DFT results

According to ωB97M-V//ωB97X-D3(BJ), the gas-phase dissociative ionization e⁻ + Pt(CO)2(PH3) → Pt(CO)2 + PH3⁺ + 2 e⁻ (remark: not checked against measurements) has a minimum energy thermochemically required for the reaction at 0 K of 10.74 eV.

According to HSE06 ΔSCF, an As atom (bonded to 4 In at 2.63 to 2.64 Å; 8.2 Å into the InAs from the interface) in a stack of In-terminated InAs(001)/Al₂O₃ heterostructure (remark: atoms' shifts narrowly missed their lab check; one small model of the interface) has an As 3d CLS vs. mean BE inside InAs of -0.01 eV.

At the r2SCAN+rVV10 level, rock salt Ga0.75Sc0.25N with Al on 50% of the cation sites (stress-free, one quasi-random Al24Sc12Ga12N48 cell) shows a cell volume divided by the number of cation sites of 18.67 Å3.

According to ωB97M-V//ωB97X-D3(BJ), the gas-phase reaction Al(CH3)3 + Si(OH)(OSiH3)3 → Al(CH3)2(OH) + Si(CH3)(OSiH3)3 (second reactant: a molecular model of a lone silanol; surface modeled: silica) (remark: not checked against measurements) has a singlet TS enthalpy relative to isolated reactants (T = 298 K) of 13.1 kJ mol⁻¹.

According to r2SCAN+rVV10, Sr-substituted polar orthorhombic Hf₀.₅Zr₀.₅O₂ with Sr on 3.12% of cation sites and 1.56% of the O sites vacant to compensate it ((001) film, ε_xx = ε_yy = -2%, single SQS cell (Zr₁₆Hf₁₅SrO₆₃)) (remark: not checked against measurements) has a computed band gap E_g (counting any defect levels) of 4.17 eV.

According to HSE06 on r2SCAN geometries, an In atom (bonded to 5 O; 3.15 Å from the defect) at interstitial H (charge -1; as a hydroxyl; nearest metals Ga at 2.5 Å, Zn at 2.7 Å, In at 2.8 Å, In at 3.1 Å and In at 3.1 Å) in amorphous InGaZnO4 of low density (4.75 g/cm³) (remark: such values missed their lab check, which had only other elements; a learned potential made the glass; metals trap two of the electrons, and in HSE06 such forms are almost never as stable as charge +1; includes a lasting rearrangement of the glass) has a C_Q (e²qQ/h) of ¹¹⁵In of 318 MHz.

According to r²SCAN, Ru_i in amorphous Si₃N₄ (q = +1, average of the lowest-energy sites of the cells) (remark: this method missed its lab check; a learned potential made the glass; the guest binds to a flaw of the glass in some cells) has a d_NN of Ru of 2.04 angstrom.

According to PBE0-D3(BJ)//ωB97X-D3(BJ), the reactant complex of the gas-phase reaction HfCpCl3 + SiF(OSiH3)3 → HfCl3F + Si(OSiH3)3(cyclo[CHCHCHCHCH]) (singlet; second reactant: a molecular model of a fluoride; surface modeled: silica) (remark: not checked against measurements) has a H − H(separated reactants) at 298 K of -29.1 kJ mol⁻¹.

According to transition-state theory on rev-vdW-DF2//r2SCAN+rVV10, the reaction O-H* + SiMe2(tBu)(NMe2) → O-SiMe2(tBu)* + HNMe2 (SiMe2(tBu)(NMe2) = (tert-butyl)(dimethylamino)dimethylsilane) on amorphous SiO₂ surface bearing 4.1 OH groups per nm² (A = 1.45 nm², P = 10 Pa) (remark: this method missed its lab check on sticking probabilities; a lower path may exist; one patch of a glass that a learned potential made; the slab has a lower form) has an Arrhenius parameter E_a for the rate constant from the adsorbed state at 250 °C of 0.79 eV, a log10 k_fwd (k_fwd in s⁻¹, adsorbed reactant) at 250 °C of 4.4, a log10 of the reverse rate constant in s⁻¹ at 250 °C of -0.6 and a log10 of the fraction of impinging molecules that react at 250 °C of -6.2.

According to r²SCAN, an H atom (of a hydroxyl; nearest O at 0.978 and 2.03 Å; its O has Zn at 2.03 Å (which has 4 O), Ga at 2.08 Å (5 O), In at 2.51 Å (5 O)) at interstitial H (charge -1; as a hydroxyl; nearest metals Zn at 2.4 Å, Ga at 2.5 Å, Zn at 2.6 Å, In at 2.8 Å and In at 3.0 Å) in non-crystalline In–Ga–Zn oxide with [In]:[Ga]:[Zn] = 5:1:6 (remark: such values missed their lab check, which had only other elements; a learned potential made the glass; it may ionize in a larger cell; metals trap two of the electrons, and in HSE06 such forms are almost never as stable as charge +1) has a nuclear quadrupole coupling constant C_Q of ²H of 0.259 MHz and an asymmetry parameter of the nuclear quadrupole interaction of 0.03.

At the GGA-PBEsol level, AlB2-type vanadium diboride (space group P6/mmm) (remark: not checked against measurements) shows an electron-phonon coupling constant λ of 0.298, a λ_tr (∥ a) of 0.366, a λ_tr along the c axis of 0.362 and a logarithmic mean phonon energy, ω_log of 44.1 meV.

According to PBE0-D3(BJ)//ωB97X-D3(BJ), MoCl₅⁻ formation through loss of neutral OH in DEA to gaseous MoCl₅(OH) (remark: not checked against measurements) has a minimum energy thermochemically required for the reaction at 0 K of -2.24 eV.

At the TASK level, an O vacancy near the interface of amorphous HfO2 on amorphous Al2O3 (5.2 Å into the amorphous HfO2 from interface 2, at a site bonded to 4 Hf) (remark: one site in one model; a metastable level in HSE06; a lower structure may be missing; the same calculation in HSE06 missed its lab check) shows a thermodynamic transition level ε(+2/+1) relative to the valence band maximum of amorphous HfO₂ of 3.51 eV.

According to r2SCAN+rVV10, an adatom of Se on free-standing monolayer 1T-HfSe2 has a lowest-energy charge state for a mid-gap Fermi level of 0.00 e.

At the PBE0-D3(BJ)//ωB97X-D3(BJ) level, the gas-phase reaction Ru(C2H5)Cp(CO)2 + SiH(NH2)3 → RuH(C2H5)(CO)2 + Si(NH2)3(cyclo[CHCHCHCHCH]) (second reactant: a molecular model of a hydride on nitride; surface modeled: silicon nitride) (remark: not checked against measurements; the saddle lies below the separated products; another of the model's groups binds in the highest saddle, which may lie too low) shows a singlet TS enthalpy relative to isolated reactants (T = 298 K) of 137.0 kJ mol⁻¹.

According to r²SCAN, Na migration by the interstitial mechanism in monoclinic ZrO2 (space group P21/c) (path: the lowest for long-range travel within one plane, charge +1) (remark: a rival form or path lies close; not checked against measurements) has an E_m(ΔV/V_0 = -1.5%, hydrostatic strain) of 2.544 eV, an E_m(ΔV/V_0 = +1.5%, hydrostatic strain) of 2.369 eV, an E_m at -2% biaxial (001) in-plane strain of 2.769 eV, an E_m at +2% biaxial (001) in-plane strain of 2.144 eV, a migration barrier E_m, uniaxially stressed along [100] to -1% strain of 2.484 eV and a migration barrier E_m, uniaxially stressed along [100] to +1% strain of 2.441 eV.

At the r2SCAN molecular dynamics level, one impact of a neutral 25 eV Ar atom on Br-Si(100)(2×1) with one Si-Br bond on each dimer atom (incident along the normal, aimed at a point 0.1 Å from the highest Si atom, on a line that passes 0.77 Å from Br 2.1 Å above the top and 0.10 Å from Si at the top, slab at 0 K, depths below the host's highest atom, negative above it) (remark: one trajectory, not a mean) shows a shortest projectile–atom distance in the 1.2 fs snapshot of 3.85 angstrom, a shortest projectile–atom distance in the 7.1 fs snapshot of 3.22 angstrom, a shortest projectile–atom distance in the 13 fs snapshot of 2.60 angstrom, a shortest projectile–atom distance in the 19.2 fs snapshot of 2.01 angstrom, a shortest projectile–atom distance in the 26.9 fs snapshot of 1.66 angstrom and a shortest projectile–atom distance in the 28.7 fs snapshot of 1.69 angstrom.

At the DD-r2SCAN level, interstitial Ti in wurtzite GaN (space group P63mc) (net spin 0 μB at charge +4 and 1 μB at charge +3) (remark: an unsure charge correction; such values missed their lab check) shows a luminescence band width at 0 K for capture of an electron by the defect with charge +4 of 0.47 eV.

At the rev-vdW-DF2 level, H₂O* on the N-terminated ε-TaN(101̄1) surface (remark: this method missed its lab check) shows an adsorption energy (negative values indicate binding) of -1.29 eV.

At the optB88-vdW//rev-vdW-DF2 level, the reaction AlH(CH3)2F* + IrF5* → Al(CH3)2F* + IrHF5* on Al/Ir-terminated IrAl(110) (remark: this method puts whole depositions too far uphill; a bond is so stretched that an adsorbate may be little more than its pieces) shows a reaction energy E_rxn, non-interacting separate adsorbates of 0.85 eV.

At the rev-vdW-DF2//r2SCAN+rVV10 level, the reaction SiH2Cl* + H* → SiH2* + HCl(g) (elimination from an adsorbed fragment; the group's Cl leaves with the other site's H, and its Si atom bonds to that site) at an atom of a step's edge and the lower terrace's nearest (Si-SiH2Cl and C-H) on bilayer-stepped 4H-SiC(0001̄), otherwise H-saturated (surface supercell of 2.62 nm²) (remark: not checked against measurements) shows an activation energy E_a of 2.85 eV and an energy barrier of the reverse surface reaction, from adsorbed products of 1.47 eV.

At the r2SCAN+rVV10 level, the reaction SiH3Me → SiH2Me* + H* (SiH3Me = methylsilane) on amorphous Al₂O₃ surface bearing 7.2 OH groups per nm² (supercell area of 1.11 nm²) (remark: this method missed its lab check on barriers; one patch of a glass that a learned potential made; the slab has a lower form) shows a transition-state energy relative to the separated reactants of 0.46 eV.

According to r²SCAN, O migration by the interstitial mechanism in W (space group Pm-3n) (at the highest saddle for diffusion in three dimensions, O next to 5 W) has an energy ħω of the lower of the two O modes transverse to the diffusion path (frozen lattice) of 74 meV and a higher O vibrational frequency ħω normal to the jump path in a rigid host lattice of 97 meV.

According to r2SCAN+rVV10, a surface Ru atom (bonded to 9 Ru, and to Cl of the adsorbate; level with the adsorbate-free surface's top heavy atom; one of 4 alike) beside intact adsorbed HfCp2Cl2 on uncovered (0001) face of ruthenium (θ = 0.99 nm⁻²) (remark: at best metastable, as a reacted form is lower) has a lower end of the Ru–Ru bond-length range of 2.58 angstrom, a Ru-Ru bond length (max) of 2.73 angstrom and a Ru–Cl bond length to the adsorbate of 2.51 angstrom.